According to RPBE, O diffusion along the Σ13 (510)[001] symmetric tilt grain boundary in bcc Mo (remark: the same calculation in r2SCAN missed its lab check) has an energy change on segregation from the lowest-energy site in bulk Mo (negative if energetically favourable) of -2.52 eV.